Within DFT-LDA, Ba2ScSbS6 [Fm-3m] is found to have a unit cell dimension a of 9.800 angstrom, a ρ$_{calc}$ of 4.473 g/cm³ and a ⟨d$_{NN}$⟩ of 2.647 angstrom.
trigonal LaLuO$_{3}$ [#156] was studied in DFT (PBEsol), where its unit cell dimension a equals 3.729 angstrom, its unit-cell parameter c equals 5.855 angstrom, its ρ$_{calc}$ equals 8.522 g/cm³, its ⟨d$_{NN}$⟩ equals 2.255 angstrom and its distance from Lu to its farthest first-shell neighbor equals 2.183 angstrom.
Within DFT (PBEsol), orthorhombic MgPbS$_{2}$ [#59] (uniaxial strain ε = -2% along [100]) is found to have a unit cell dimension a of 3.763 angstrom, a lattice parameter b of 5.701 angstrom, a unit-cell parameter c of 8.034 angstrom, a ρ$_{calc}$ of 5.696 g/cm³, a ⟨d$_{NN}$⟩ of 2.640 angstrom and a minimum first-shell distance around S of 2.571 angstrom.
Within r2SCAN meta-GGA, monoclinic Sn$_{3}$Ge$_{3}$N$_{8}$ [#5] is found to have a unit cell dimension a of 10.02 angstrom, a lattice parameter b of 7.193 angstrom, a unit-cell parameter c of 7.014 angstrom, a ρ$_{calc}$ of 6.239 g/cm³, a ⟨d$_{NN}$⟩ of 1.888 angstrom and an angle between the a and c axes of the conventional cell of 133.8 °.
Within DFT (PBEsol), orthorhombic HfZr$_{2}$TaSi$_{4}$ [#47] (under 1.5 GPa pressure) is found to have a unit cell dimension a of 3.776 angstrom, a lattice parameter b of 4.650 angstrom, a unit-cell parameter c of 7.589 angstrom, a ρ$_{calc}$ of 8.153 g/cm³, a ⟨d$_{NN}$⟩ of 2.661 angstrom and a minimum first-shell distance around Zr of 2.702 angstrom.
monoclinic Ga$_{3}$AlP$_{3}$As [#8] (uniaxial strain ε = +1.5% along [010]) was studied in DFT (PBEsol), where its unit cell dimension a equals 12.88 angstrom, its lattice parameter b equals 3.949 angstrom, its unit-cell parameter c equals 6.703 angstrom, its ρ$_{calc}$ equals 4.001 g/cm³, its ⟨d$_{NN}$⟩ equals 2.368 angstrom and its minimum first-shell distance around Ga equals 2.348 angstrom.
orthorhombic LaCuGa$_{2}$ [#65] (under 9 GPa pressure) was studied in r2SCAN meta-GGA, where its unit cell dimension a equals 4.153 angstrom, its lattice parameter b equals 17.34 angstrom, its unit-cell parameter c equals 4.140 angstrom, its ρ$_{calc}$ equals 7.618 g/cm³, its ⟨d$_{NN}$⟩ equals 2.593 angstrom and its average distance from the Cu site to its 6 nearest neighbors equals 2.474 angstrom.
tetragonal RuNiSi$_{4}$ [#123] (+1.5% (110) biaxial strain) was studied in DFT (PBE), where its unit cell dimension a equals 3.873 angstrom, its unit-cell parameter c equals 5.761 angstrom, its ρ$_{calc}$ equals 5.231 g/cm³, its ⟨d$_{NN}$⟩ equals 2.383 angstrom, its minimum first-shell distance around Si equals 2.368 angstrom and its distance from Si to its farthest first-shell neighbor equals 3.036 angstrom.